optB88-vdW//rev-vdW-DF2 run on the reaction BN* → B* + N* on Ir(211) (remark: the same calculation in rev-vdW-DF2 missed its lab check; the barrier may be too low, as DFT didn't follow the whole path) finished: intrinsic activation energy of the surface step, from the adsorbed reactant = 1.28 eV
DFT-LDA run on boron-doped zinc blende Al0.75Sc0.25N, 4.17 at.% on the cation sublattice, stress-free, Al34Sc12B2N48 SQS supercell, one configuration (remark: not checked against measurements) finished: lattice parameter a = 4.427 Å
a mean-field microkinetic model on r2SCAN+rVV10//rev-vdW-DF2 (worse than guessing on published processes) run on thermal ALD of TiAl on Al-terminated γ-TiAl(110) from Ti(N(CH3)2)2Cl2, then Al(CH3)2Cl, then H2, doses: 10 Pa for 2 s then 100 Pa for 10 s then 100 Pa for 10 s, with 5 s purges (remark: this model missed its lab check; growth from the precursor alone may be false; the model has no sink for the precursor's carbon, so any that stays limits growth; saturation is unsure, as dense layers rebuild the surface; the slab's lower magnetic state isn't used; the cycles deposit an excess of the co-reactant's metal, with solid AlN favoured; the co-reactant alone keeps depositing its own metal) finished: net Al atom uptake per ALD cycle at 400 °C = 40 atoms/nm², net Ti atom uptake per ALD cycle at 400 °C = 0.00 atoms/nm²
HSE06-D3(BJ)//r2SCAN+rVV10 run on methylated a-SiO2 (SiOCH model) with 2.8 Si-CH3 and 1.4 OH per nm², reaction Ru(PhEt)(Et-chd) → Ru(PhEt)* + Et-chd (Ru(PhEt)(Et-chd) = (1-ethyl-1,4-cyclohexadiene)(ethylbenzene)ruthenium) at a full inhibitor layer of butylphosphonic acid (bound by BuPO3H2 + OH* → PC4H10O3* + H2O; 0.7 per nm²), slab cell with a surface area of 1.45 nm² (remark: not checked against measurements; one patch of a glass that a learned potential made; the slab may have a lower form) finished: E(separated products) − E(separated reactants) = 3.17 eV
r2SCAN+rVV10 run on ZnF2(110), top Zn atom (originally bonded to 5 F) carrying 1 CO, 1.65 nm² cell finished: Zn Bader charge = 1.49 e, total Bader charge on the ligands = 0.09 e, displacement of the Zn atom toward the vacuum = 0.12 Å, length of the shortest bond between Zn and a surface atom = 2.01 Å, number of bonds still linking the Zn atom to the surface = 5
LAK run on beta-NbPd3 (Pmmn), r2SCAN structure, axes c < a < b finished: average Fermi velocity = 4.15 ×10⁵ m/s
RPBE ΔSCF on r2SCAN+rVV10 geometries run on clean RuAl(110) slab, Co atom (in C2CoNO3; bonded to 2 C and N, and to 2 Al of the surface) of reacted Co(CO)3(NO) (split into C2CoNO3 (on Al and Ru) and CO (on Ru)), θ = 1.00 nm⁻² (remark: not checked against measurements; other products may be lower; less sure for a transition metal in a compound) finished: Co 2p3/2 XPS chemical shift with respect to Co bound to N and 3 C in gas-phase Co(CO)3(NO), aligned to the vacuum level by adding the adsorbate-free surface's work function = -4.25 eV
PBE0-D3(BJ)//ωB97X-D3(BJ) run on gas-phase dissociative electron attachment e⁻ + SiMe2Ph → SiMePh⁻ + CH3 (remark: not checked against measurements) finished: thermochemical threshold Eth(0 K) = 1.79 eV
TASK on r2SCAN+rVV10 geometries run on shorted MIM structure with TiN(001) plates and a (001)-oriented P4mm KNbO3 insulator, 17 cation planes thick, ending in KO, rock-salt TiN strained to fit the film, abrupt single-domain model, polarity named as it started (remark: not checked against measurements; the electrode is strained by up to 6.0%; the film lost most of its polarization as it relaxed; carriers spilled into the film in r2SCAN+rVV10, so barriers and fields reflect a pinned band edge, not the interface; rough, as the potential in the film isn't linear) finished: electric field across the film thickness (negative when opposing the polarisation) = 0.1 MV/cm
r2SCAN+rVV10 run on amorphous SiBCN with 8% H (modelled as Si28B24N54C8H10), reaction Si-C + H2O → Si-OH + H-C of one molecule with one Si-C bond, at one 1.93 Å bond picked for a low transition state, with the attacked Si bonded to 3 N and 1 C, and the leaving C to 2 B and 2 Si at angles of 95°, 112° and 129° to the bond, at the transition state (remark: the glass is a bond-switching model; other bonds change too; a higher saddle may lie on the way) finished: magnitude of the imaginary frequency with all other glass atoms fixed = 56 cm-1, Si–C distance (attacked atom to leaving atom) = 2.91 Å, separation between the Si under attack and the incoming molecule's O = 1.67 Å, separation between the incoming molecule's O and the transferred H = 0.99 Å, C(leaving)–H(transferred) distance = 2.05 Å
DFT (PBEsol) run on lanthanum-doped TiO2 anatase (2 La in place of titanium and 1 vacant oxygen site in 12 formula units), minimum-energy configuration among those examined, symmetry P1, at zero applied stress, ideal anatase axes ordered a ≤ b (remark: the same calculation in PBEsol on the r2SCAN+rVV10 structure missed its lab check; the anatase cell is partly reconstructed) finished: ε∞,aa = 5.57, bb component of the electronic dielectric tensor = 5.63, optical permittivity ε∞ along c = 5.33
transition-state theory on ωB97M-V//r2SCAN+rVV10 run on non-crystalline Al2O3 with 7.2 surface OH groups per square nanometer, reaction O-H* + AlMe2(OiPr) → O-AlMe2* + iPrOH (AlMe2(OiPr) = isopropoxodimethylaluminium) at a full inhibitor layer of aniline (bound by aniline + OH* → C6H6N* + H2O; 4.5 per nm²), 1.11 nm² periodic slab, gas held at 10 Pa (remark: not checked against measurements; a higher saddle may lie on the way; one patch of a glass that a learned potential made; the slab has a lower form; with estimated vibrations) finished: lg(k/s⁻¹) for the reaction starting from the adsorbed state, 250 °C = -13.2
r2SCAN+rVV10 run on tetragonal (P42/nmc) HfO2:Ca with Ca at a cation-site fraction of 3.12% and compensating V_O at an O-site fraction of 1.56%, film constrained in plane to the (111) net of the polar phase, biaxially strained by +3%, own lowest-energy orientation, alloy modeled by one Hf31CaO63 SQS (remark: the tetragonal cell is distorted, and is tetragonal only on average) finished: crystal volume per cation-sublattice site = 33.86 Å3, mean in-plane stress (tensile positive) = 5.6 GPa
LAK on r2SCAN geometries run on amorphous mixed oxide of indium, gallium and zinc in the atomic proportions 4:1:1, hydroxyl's H at interstitial H (charge +1) (remark: such values missed their lab check, which had only other elements; a learned potential made the glass; some sites aren't minima in HSE06; some sites include a lasting rearrangement of the glass) finished: size of the quadrupole coupling C_Q of ²H (mean over the 5 sites where its O is bonded to 3 In) = 0.237 MHz
r2SCAN meta-GGA run on InN (P63mc), O on N's site at the inversion domain boundary of the type IDB* on (10-10), charge +1 finished: Bader charge on O at the site closest to the fault plane = -1.32 e, nearest-neighbor distance of O on the site nearest the fault plane = 2.203 Å, QTAIM charge of O at a site remote from the fault = -1.31 e, O nearest-neighbour distance far from the fault plane = 2.231 Å
a collision-limit estimate on ωB97M-V//PBE0-D3(BJ) run on the gas-phase reaction PbF2 → PbF + F (remark: not checked against measurements; spin-orbit coupling is treated only roughly) finished: log10 of the upper-bound first-order rate constant (s⁻¹) in the high-pressure limit at 200 °C = -31.1, log10 of the upper-bound first-order rate constant (s⁻¹) in the high-pressure limit at 300 °C = -22.9, log10 of the upper-bound first-order rate constant (s⁻¹) in the high-pressure limit at 400 °C = -17.1
harmonic transition-state theory on RPBE//rev-vdW-DF2 run on NH* → H* + N* on Si-terminated CoSi2(111) (remark: the surface itself rearranges) finished: log10 of the reverse rate coefficient in s⁻¹ per surface site at 300 °C, for unit coverages of the reacting species = 5.9
ωB97M-V//ωB97X-D3(BJ) run on gaseous BMe2(OAc), name: (acetato)dimethylborane (remark: not checked against measurements; the ion is at best metastable) finished: anion vertical detachment energy = 1.01 eV
DFT (PBEsol) run on Ru (P63/mmc), step along [1-210] (that of faces tilted towards (10-10)) on the (10-11) surface, unreconstructed, terrace ending in a close pair of planes, one layer high, from the vicinal (30-32) surface with terraces 13.4 Å wide, lowest-energy edge termination in PBEsol, whose least coordinated atom is Ru with 8 neighbours, mean over the Ru atoms with 8 neighbours within 3.15 Å finished: outward relaxation perpendicular to the vicinal surface relative to the bulk-terminated position = -0.12 Å, average bond length change relative to bulk = -1.6 %, εd − EF (occupied states only) = -2.64 eV
PBEsol ΔSCF on r2SCAN geometries run on amorphous HfO2 film with TaN(001) top and bottom electrodes and 4.8 × 10¹⁴ cm⁻² of extra oxygen, Ta atom (bonded to 3 O at 1.99 to 2.12 Å and 5 N at 2.19 to 2.52 Å; bonded to the added O; 0.5 Å outside the electrode's outer plane) at interstitial O (2.2 Å into the amorphous HfO2 from the electrode's outer plane) in a stack (remark: atoms' shifts narrowly missed their lab check; one small model of the interface; the stack has a lower, rebuilt form) finished: Ta 4f core-level shift relative to the same atom in the defect-free structure = 0.10 eV, initial-state contribution to the Ta 4f core-level shift relative to the same atom without the defect = 0.06 eV, ΔEB^final(Ta 4f), screening term only, vs. the same atom without the defect = 0.04 eV
optB88-vdW//rev-vdW-DF2 run on dissociation of adsorbed SiI2 into SiI* and I* on Si-terminated t-WSi2(112) (tetragonal) (remark: not checked against measurements; a pose with a barely broken bond is lower) finished: reaction energy for separately adsorbed reactants and products = -0.32 eV
scalar-relativistic r2SCAN run on isolated neutral V–Nb atom pair, lowest state found, repulsive part of V(R), classical collision of moving Nb with stationary V, lab-frame projectile energy (remark: not checked against measurements) finished: nuclear stopping power per unit atomic number density at 282 eV = 463 eV Å², nuclear stopping power per unit atomic number density at 847 eV = 910 eV Å², nuclear stopping power per unit atomic number density at 2824 eV = 1710 eV Å², nuclear stopping power per unit atomic number density at 8471 eV = 2600 eV Å²
HSE06 on r2SCAN+rVV10 geometries run on tetragonal (P42/nmc) Hf0.5Zr0.5O2:Be with Be at a cation-site fraction of 3.12% and compensating V_O at an O-site fraction of 1.56%, film constrained in plane to the (001) net of the polar phase, biaxially strained by +2%, own lowest-energy orientation, alloy modeled by one Zr16Hf15BeO63 SQS (remark: not checked against measurements; the tetragonal cell is distorted, and is tetragonal only on average) finished: calculated band gap (counting any defect levels) = 5.7 eV
HSE06 on r2SCAN geometries run on amorphous Ga-Zn-O with Ga:Zn = 1:2, Ga atom (neighbours O at 1.82, 1.83 and 1.87 Å; nearest metal Zn at 2.84 Å; 1.81 Å from the defect) with the most spin in its sphere at an O vacancy (charge +1; the missing O was bonded to 2 Ga and 2 Zn; nearest metals Zn at 1.7 Å, Ga at 1.8 Å, Ga at 2.2 Å, Zn at 2.9 Å and Ga at 3.6 Å) (remark: not checked against measurements; a learned potential made the glass; this method's Ga and In couplings were 30 to 70% too small in two measured radicals; the isotropic part lacks core polarization; this form is never the stable one in HSE06) finished: ⁶⁹Ga Fermi-contact hyperfine constant = 1111 MHz, ⁶⁹Ga hyperfine tensor principal component with the smallest absolute value = 1045 MHz, principal value of A(⁶⁹Ga) with the second-largest magnitude = 1055 MHz, largest-magnitude ⁶⁹Ga A-tensor principal component = 1232 MHz
LC-ωPBE-D3(BJ)/SMD//B3LYP-D4 run on silicon oxidation by aqueous H2O2 in the cluster approximation (Si-Si bond of Si(OH)2F-SiH3), extra explicit H2O: 3, etchant: 1 mol/L, reaction type: multistep oxidation (remark: this method missed its lab check; the change with temperature is unreliable) finished: log10 of the pseudo-first-order Eyring rate constant per bond in s⁻¹ at 80 °C and 1 mol/L etchant = -3.9
r2SCAN on r2SCAN+rVV10 geometries run on bare Al(111) slab, surface Al atom (bonded to 9 Al, and to Cl of the adsorbate; 0.3 Å above the adsorbate-free surface's top heavy atom) beside intact adsorbed AlMe2Cl, θ = 0.91 nm⁻² finished: ground-state QTAIM charge of Al = 0.51 e, final-state partial charge on Al from Bader analysis, including the charge of the core hole = -0.72 e
r2SCAN meta-GGA run on amorphous In-Zn-O with In:Zn = 1:1, O atom (bonded to 2 In and 2 Zn at 2.03 to 2.34 Å), defect-free, melt-quenched sample 2 (remark: such values missed their lab check; a learned potential made the glass) finished: ¹⁷O C_Q = 4.24 MHz, asymmetry ηQ of the quadrupole coupling tensor = 0.46
r2SCAN meta-GGA run on W5Si3 (#140) (remark: not checked against measurements) finished: resistivity–mean free path product for transport along a, constant-λ approximation = 14.9 ×10⁻¹⁶ Ω m², resistivity–mean free path product for transport along c, constant-λ approximation = 17.5 ×10⁻¹⁶ Ω m², (ρ₀λ)_avg, average over transport directions, constant mean free path = 15.7 ×10⁻¹⁶ Ω m²
r2SCAN ΔSCF on r2SCAN+rVV10 geometries run on Mo(110), with half a layer of O in threefold hollows (2×1), surface Mo atom (bonded to 2 O and 10 Mo, and to S of the adsorbate; 1.0 Å below the adsorbate-free surface's top heavy atom) beside intact adsorbed EtSH, coverage 0.89 per nm² (remark: its lab check passed, but had no case like this; at best metastable, as a reacted form is lower) finished: Mo 3d5/2 XPS peak position on a Fermi-referenced binding-energy scale calibrated with one measured line = 228.34 eV, ΔEB(Mo 3d5/2) relative to the substrate line = 0.45 eV, initial-state component of the Mo 3d5/2 binding energy shift with respect to the substrate line = 0.52 eV, final-state term of ΔEB(Mo 3d5/2) relative to the substrate peak = -0.07 eV
r2SCAN meta-GGA run on amorphous InGaZnO4 of low density (5.53 g/cm³), O atom (bonded to 2 In and 2 Zn; to 2 In and 1 Zn without the defect; 3.68 Å from the defect) at interstitial H (charge -1; as a hydroxyl; nearest metals Ga at 2.3 Å, Zn at 2.4 Å, Zn at 2.7 Å, Ga at 2.8 Å and In at 2.9 Å) (remark: such values missed their lab check; a learned potential made the glass; metals trap two of the electrons, and in HSE06 such forms are almost never as stable as charge +1) finished: ¹⁷O C_Q = 1.80 MHz, asymmetry ηQ of the quadrupole coupling tensor = 0.83
ωB97M-V//ωB97X-D3(BJ) run on gaseous AlCl2, name: aluminium dichloride finished: Al 3s character of the added electron's orbital in the geometry-optimised anion = 54 %, Cl 3p character of the added electron's orbital in the geometry-optimised anion = 23 %, Al 3p character of the added electron's orbital in the geometry-optimised anion = 18 %, proportion of the additional electron's orbital in the relaxed negative ion not described by the free atoms' occupied shells = 5 %, root-mean-square orbital radius r_rms of the excess electron (relaxed anion) = 2.0 Å
ωB97M-V//ωB97X-D3(BJ) run on the gas-phase dissociation Ni(CO)2(N2)⁺ → Ni(CO)2⁺ + N2 (remark: not checked against measurements; far from the other functionals; the double hybrid and the other functionals disagree) finished: reaction energy for dissociation at 0 K = 0.50 eV